{"compound": "Al5Co", "space_group": "P-3m1, no. 164", "system": "(10-10) facet, 4.9 Å thick film", "method": "r2SCAN", "nearest-neighbor distance averaged over all atoms [Å]": 2.522, "film thickness (nucleus to nucleus) [Å]": 4.461, "shortest interatomic distance d_min [Å]": 2.370}
{"compound": "RhMnTiGe", "space_group": "F-43m, no. 216", "system": "(110) facet, 12.6 Å thick film", "method": "PBEsol", "nearest-neighbor distance averaged over all atoms [Å]": 2.518, "film thickness (nucleus to nucleus) [Å]": 10.73, "shortest interatomic distance d_min [Å]": 2.471}
{"compound": "CaAg3Ga3", "space_group": "P21/m", "system": "(010) surface, 8.7 Å film", "method": "PBEsol", "nearest-neighbor distance averaged over all atoms [Å]": 2.659, "film thickness (nucleus to nucleus) [Å]": 7.121, "shortest interatomic distance d_min [Å]": 2.551}
{"compound": "Ni3Co", "space_group": "R-3m, no. 166", "system": "(11-20) facet, 6.1 Å thick film", "method": "PBEsol", "nearest-neighbor distance averaged over all atoms [Å]": 2.357, "film thickness (nucleus to nucleus) [Å]": 4.710, "shortest interatomic distance d_min [Å]": 2.327}
{"compound": "CuNi3Co2", "space_group": "P-3m1, no. 164", "system": "(0001) facet, 12.1 Å thick film", "method": "r2SCAN", "nearest-neighbor distance averaged over all atoms [Å]": 2.445, "film thickness (nucleus to nucleus) [Å]": 10.29, "shortest interatomic distance d_min [Å]": 2.430}
{"compound": "Hf3Co2Cu", "space_group": "P4/mmm", "system": "(110) surface, 8.9 Å film", "method": "r2SCAN", "nearest-neighbor distance averaged over all atoms [Å]": 2.583, "film thickness (nucleus to nucleus) [Å]": 6.787, "shortest interatomic distance d_min [Å]": 2.480}
{"compound": "CuScOS", "space_group": "P4/nmm, no. 129", "system": "(101) facet, 6.6 Å thick film", "method": "PBEsol", "nearest-neighbor distance averaged over all atoms [Å]": 2.074, "film thickness (nucleus to nucleus) [Å]": 5.930, "shortest interatomic distance d_min [Å]": 1.955}
{"compound": "Zn2Ir3Fe", "space_group": "Cmmm, no. 65", "system": "(010) facet, 6.3 Å thick film", "method": "PBEsol", "nearest-neighbor distance averaged over all atoms [Å]": 2.534, "film thickness (nucleus to nucleus) [Å]": 4.739, "shortest interatomic distance d_min [Å]": 2.494}
{"compound": "Hf3NbN4", "space_group": "R-3m", "system": "(11-20) surface, 4.7 Å film", "method": "r2SCAN", "nearest-neighbor distance averaged over all atoms [Å]": 2.173, "film thickness (nucleus to nucleus) [Å]": 3.171, "shortest interatomic distance d_min [Å]": 2.132}
{"compound": "Al5GaLa2", "space_group": "Amm2, no. 38", "system": "(010) facet, 9.9 Å thick film", "method": "r2SCAN", "nearest-neighbor distance averaged over all atoms [Å]": 2.825, "film thickness (nucleus to nucleus) [Å]": 9.292, "shortest interatomic distance d_min [Å]": 2.693}
{"compound": "AlSc2Y", "space_group": "P4mm, no. 99", "system": "(110) facet, 4.7 Å thick film", "method": "r2SCAN", "nearest-neighbor distance averaged over all atoms [Å]": 2.950, "film thickness (nucleus to nucleus) [Å]": 2.557, "shortest interatomic distance d_min [Å]": 2.855}
{"compound": "Na2RbCs3As2", "space_group": "P3m1, no. 156", "system": "(11-20) facet, 8.1 Å thick film", "method": "r2SCAN", "nearest-neighbor distance averaged over all atoms [Å]": 3.220, "film thickness (nucleus to nucleus) [Å]": 7.582, "shortest interatomic distance d_min [Å]": 2.871}
{"compound": "SnRh2", "space_group": "Pnma, no. 62", "system": "(110) facet, 5.0 Å thick film", "method": "r2SCAN", "nearest-neighbor distance averaged over all atoms [Å]": 2.610, "film thickness (nucleus to nucleus) [Å]": 3.867, "shortest interatomic distance d_min [Å]": 2.585}
{"compound": "TaYN2O", "space_group": "Pnma, no. 62", "system": "(100) facet, 11.4 Å thick film", "method": "HSE06", "nearest-neighbor distance averaged over all atoms [Å]": 2.007, "film thickness (nucleus to nucleus) [Å]": 10.47, "shortest interatomic distance d_min [Å]": 1.870}
{"compound": "TaLaGe", "space_group": "P4/nmm, no. 129", "system": "(100) facet, 4.0 Å thick film", "method": "r2SCAN", "nearest-neighbor distance averaged over all atoms [Å]": 2.755, "film thickness (nucleus to nucleus) [Å]": 2.174, "shortest interatomic distance d_min [Å]": 2.655}
{"compound": "NaKC2", "space_group": "Pnma, no. 62", "system": "(010) facet, 13.6 Å thick film", "method": "HSE06", "nearest-neighbor distance averaged over all atoms [Å]": 1.990, "film thickness (nucleus to nucleus) [Å]": 11.52, "shortest interatomic distance d_min [Å]": 1.253}
{"compound": "Ag4TeO5", "space_group": "I4/m, no. 87", "system": "(001) facet, 5.9 Å thick film", "method": "r2SCAN", "nearest-neighbor distance averaged over all atoms [Å]": 2.061, "film thickness (nucleus to nucleus) [Å]": 4.179, "shortest interatomic distance d_min [Å]": 1.905}
{"compound": "Al2Au2U", "space_group": "Cmme, no. 67", "system": "(110) facet, 8.5 Å thick film", "method": "PBEsol", "remark": "not the ground state", "nearest-neighbor distance averaged over all atoms [Å]": 2.637, "film thickness (nucleus to nucleus) [Å]": 6.934, "shortest interatomic distance d_min [Å]": 2.452}
{"compound": "SnRbCl3", "space_group": "Amm2, no. 38", "system": "(010) facet, 7.6 Å thick film", "method": "PBEsol", "nearest-neighbor distance averaged over all atoms [Å]": 2.723, "film thickness (nucleus to nucleus) [Å]": 6.111, "shortest interatomic distance d_min [Å]": 2.509}
{"compound": "delafossite GaCuO2", "space_group": "R-3m, no. 166", "system": "(10-10) facet, 4.3 Å thick film", "method": "r2SCAN", "nearest-neighbor distance averaged over all atoms [Å]": 1.831, "film thickness (nucleus to nucleus) [Å]": 3.506, "shortest interatomic distance d_min [Å]": 1.710}
{"compound": "GaAuTi4C2", "space_group": "P-6m2, no. 187", "system": "(11-20) facet, 4.6 Å thick film", "method": "r2SCAN", "nearest-neighbor distance averaged over all atoms [Å]": 2.214, "film thickness (nucleus to nucleus) [Å]": 3.407, "shortest interatomic distance d_min [Å]": 1.978}
{"compound": "Zr3Hf7", "space_group": "Immm, no. 71", "system": "(100) facet, 9.6 Å thick film", "method": "r2SCAN", "nearest-neighbor distance averaged over all atoms [Å]": 2.943, "film thickness (nucleus to nucleus) [Å]": 7.348, "shortest interatomic distance d_min [Å]": 2.853}
{"compound": "Cu2Si", "space_group": "P-62m, no. 189", "system": "(10-10) facet, 15.9 Å thick film", "method": "r2SCAN", "nearest-neighbor distance averaged over all atoms [Å]": 2.440, "film thickness (nucleus to nucleus) [Å]": 14.17, "shortest interatomic distance d_min [Å]": 2.331}
{"compound": "NiFe4Mn", "space_group": "Amm2, no. 38", "system": "(010) facet, 5.7 Å thick film", "method": "PBEsol", "nearest-neighbor distance averaged over all atoms [Å]": 2.333, "film thickness (nucleus to nucleus) [Å]": 4.707, "shortest interatomic distance d_min [Å]": 2.219}